- zinc blende gallium(III) antimonide in F-43m: r2SCAN with the gap of HSE06, with independent particles 193 nm k value of the film 2.56, index of refraction of the film at 193 nm 0.94
- GdSnTe in P4/nmm: r2SCAN, with independent particles 193 nm k value of the film 2.18, index of refraction of the film at 193 nm 1.41
- Ag4Au5Ga2 in Pbam: r2SCAN, with independent particles 193 nm k value of the film 1.35, index of refraction of the film at 193 nm 1.41
- trigonal Sb3TeS2 in P-3m1: r2SCAN+D4, with independent particles 193 nm k value of the film 1.63, index of refraction of the film at 193 nm 0.92
- rhombohedral LaAlO3 in R-3c: r2SCAN with the gap of HSE06, with independent particles 193 nm k value of the film 0.22, index of refraction of the film at 193 nm 2.72
- BaPdCuAl5 in Imm2: r2SCAN, with independent particles 193 nm k value of the film 1.77, index of refraction of the film at 193 nm 0.90, layer thickness d (OD = 3, λ = 193 nm) 64 nm
- hexagonal In2Ti2N in P6_3/mmc: r2SCAN, with independent particles 193 nm k value of the film 2.12, index of refraction of the film at 193 nm 0.98
- cubic La2H3O in Pn-3m: r2SCAN+rVV10, with independent particles 193 nm k value of the film 1.06, index of refraction of the film at 193 nm 1.85
- Ni3Zn in Pm-3m: r2SCAN, with independent particles 193 nm k value of the film 1.80, index of refraction of the film at 193 nm 1.20
- orthorhombic perovskite terbium scandate: r2SCAN with the gap of HSE06, with independent particles 193 nm k value of the film 0.04, index of refraction of the film at 193 nm 2.70
- LaPd3In6 in Pmmn: r2SCAN, with independent particles 193 nm k value of the film 1.87, index of refraction of the film at 193 nm 1.05, layer thickness d (OD = 3, λ = 193 nm) 60 nm
- Rb2Te3O7 in P-1: r2SCAN with the gap of HSE06, with independent particles 193 nm k value of the film 0.96, index of refraction of the film at 193 nm 2.15
- Sc8As4Se3 in C2/m: r2SCAN, with independent particles 193 nm k value of the film 1.73, index of refraction of the film at 193 nm 1.66
- triclinic V2SiO5 in P-1: r2SCAN with the gap of HSE06, with independent particles 193 nm k value of the film 0.56, index of refraction of the film at 193 nm 2.03
- monoclinic Mo3V6Ti in P2_1/m: r2SCAN, with independent particles 193 nm k value of the film 2.57, index of refraction of the film at 193 nm 0.73, layer thickness d (OD = 3, λ = 193 nm) 44 nm
- MgTi4Co5 in P4/mmm: r2SCAN, with independent particles 193 nm k value of the film 2.12, index of refraction of the film at 193 nm 1.04, layer thickness d (OD = 3, λ = 193 nm) 53 nm